{"compound": "Sn5BiSb4", "space_group": "I4/mmm", "method": "v2-sregTM", "density of states within about 0.2 eV of the Fermi level [states/eV per atom]": 0.549}
{"compound": "CoFeSi", "system": "slab cut parallel to the (010) plane, thickness of about 7 Å, with substitution of the outermost Co by Hf", "method": "LDA", "density of states within about 0.2 eV of the Fermi level [states/eV per atom]": 0.898, "spin polarisation near the Fermi level [%]": -23.03, "largest spin moment on one atom [μB]": 1.747}
{"compound": "(110)-oriented AlW surface", "space_group": "#227", "system": "8.8 Å thick layer", "method": "r2SCAN+rVV10", "density of states within about 0.2 eV of the Fermi level [states/eV per atom]": 0.559}
{"compound": "Co3NiPd3", "space_group": "#160", "method": "vdW-DF2", "density of states within about 0.2 eV of the Fermi level [states/eV per atom]": 1.249, "spin polarisation near the Fermi level [%]": -70.51, "largest spin moment on one atom [μB]": 1.775}
{"compound": "(100)-oriented Al5Co2Ta surface", "space_group": "#139", "system": "3.9 Å thick layer", "method": "HSE03", "density of states within about 0.2 eV of the Fermi level [states/eV per atom]": 0.390, "spin polarisation near the Fermi level [%]": -34.28, "largest spin moment on one atom [μB]": 1.757}
{"compound": "AgCo2Cu", "space_group": "#160", "method": "GGA-PBEsol", "density of states within about 0.2 eV of the Fermi level [states/eV per atom]": 0.588, "mean Fermi velocity [10⁵ m/s]": 4.715, "spin polarisation near the Fermi level [%]": -47.10, "shear modulus (Hill average) [GPa]": 67.72, "Young's modulus (Hill average) [GPa]": 179.9, "elastic constant C11 [GPa]": 309.5}
{"compound": "CuPtSb", "space_group": "F-43m", "system": "(110) surface, 6.4 Å film", "method": "HSEsol", "density of states within about 0.2 eV of the Fermi level [states/eV per atom]": 0.289}
{"compound": "Hf2IrO8Ti", "system": "slab cut parallel to the (010) plane, t_film ≈ 10 Å, surface ∥ parent {110}_tet, Se replacing the outermost O", "method": "r²SCAN", "remark": "doubtful", "density of states within about 0.2 eV of the Fermi level [states/eV per atom]": 0.218}